According to PBEsol, NiCu2In in F-43m has a volume of 13 Å³ per atom.

According to r2SCAN, tetragonal CsO2 in I4/mmm (+3% biaxial strain in the (110) plane) has a strain normal to the (110) plane of -0.863 %.